DFT results

compound, symmetry, case, method, result
Ga7AlP3As5, Cm, +1.5% uniaxial strain parallel to [001], DFT-LDA, theoretical minimum direct band gap 0.551 eV
ZrTiS4, P4/nbm, relaxed from Pban, DFT (PBE), ΔE (vs. P4/nbm phase) 0.000 meV atom⁻¹
In4Al4P4Sb3As, R3m, "+1% biaxial strain in the (0001) plane, other dimensions held", PET-MAD-S 1.6 (machine-learned potential), total energy per atom referenced to zero strain 2.345 meV atom⁻¹; ⟨σ_∥⟩ (tension positive) 1.383 GPa
Ca6CoNiTi2O12, R32, -, DFT-LDA, magnetic moment per atom 0.23 Bohr magnetons per atom
rhombohedral Sb, R-3m, +2.25% biaxial strain in the (0001) plane, r2SCAN meta-GGA, total energy per atom referenced to zero strain 9.086 meV atom⁻¹; ⟨σ_∥⟩ (tension positive) 2.146 GPa
InGaN2, P3m1, -, GFN1-xTB (tight binding), stiffness matrix element C44 31.27 GPa; VRH Poisson's ratio 0.310; empirically predicted hardness H_V 5.676 GPa; polycrystalline longitudinal sound velocity 4.810 km s⁻¹; transverse sound velocity v_t of the polycrystalline aggregate 2.526 km s⁻¹; Debye temperature from elastic wave velocities 341.2 K
HfZrCl8, P2, at p = 8 GPa, PBE+D3(BJ), cell parameter a 5.814 angstrom; b lattice parameter 6.662 angstrom; length of lattice vector c 5.763 angstrom; density ρ 4.349 g cm⁻³; average nearest-neighbour interatomic distance 2.354 angstrom; min. Zr–1NN distance 2.291 angstrom
YInGa2N4, Cm, -, vdW-DF2, CBM effective mass 0.10 m₀